HSE06 predicts that polar HfO$_2$ with a vacant four-coordinated site next to tin and scandium at a relative chemical potential Δμ(O) of −3 eV has a trap depth of the first electron of 2.75 eV, a photoionization energy of the first trapped electron of 4.25 eV and an effective correlation energy U of -0.392 eV.